Simulation summary

compound & symmetry & measured & theory & result \\
\hline
Bi5Os2O12 & C2/m & - & r2SCAN+rVV10 & theoretical least direct gap 0.24 eV \\
MgHgSe2 & I-42d & - & DFT-HSE06 & theoretical least direct gap 1.66 eV; theoretical band gap with spin-orbit coupling 1.54 eV \\
Ga3SiCN3 & Pm & - & DFT-HSE06 & theoretical least direct gap 3.82 eV; theoretical band gap with spin-orbit coupling 3.82 eV \\
norsethite barium magnesium carbonate & R-3c & BaMg(CO3)2 (norsethite): density 3.837 g/cm³ & DFT-HSE06 & theoretical least direct gap 6.37 eV; theoretical band gap with spin-orbit coupling 6.38 eV; density 3.78 g/cm³; energy above competing phases 1 meV/atom \\